With DFT-r2SCAN, we obtain for Mn_Ru at the Σ5(210)[001] STGB in RuAl (CsCl structure) (segregant areal density 0.84 nm^-2) (remark: not checked against measurements) a segregation energy from the same sort of site in bulk RuAl (negative if bound) (most stable site) of -0.62 eV.